DFT results

MgZn3O4 [Cm] (-0.5% uniaxial strain along [001]) was studied in GGA-PBE, where its m_h* (harmonic average over directions) equals 0.676 m0, its strain energy E_s equals 0.111 meV/atom and its longitudinal stress in uniaxial tension (+) or compression (−) equals -0.585 GPa.
PbCl2 [P42/mnm] was studied in LDA, where its m_h* (harmonic average over directions) equals 1.310 m0.
Within GGA-PBEsol, tetragonal NaNbO3 [P4/mbm] (+2% biaxial strain in the (110) plane) (remark: doubtful) is found to have a m_h* (harmonic average over directions) of 1.642 m0.
Within r²SCAN+rVV10, TiSiC2 [R3m] is found to have a m_h* (harmonic average over directions) of 1.388 m0.
InGaO3 [C2/m] (at 4 GPa) was studied in GGA-PBEsol (remark: doubtful), where its m_h* (harmonic average over directions) equals 2.336 m0.
Cd7HgTe8 [Cm] was studied in PBEsol+D3, where its m_h* (harmonic average over directions) equals 0.147 m0.
Within PBEsol+U, rhombohedral BiFeO3 [R3c] (at 10 GPa) (remark: doubtful) is found to have a m_h* (harmonic average over directions) of 1.369 m0.
Ba3Hf2SnO9 [Cmmm] (at 10 GPa) was studied in MS2 (remark: doubtful), where its m_h* (harmonic average over directions) equals 1.139 m0.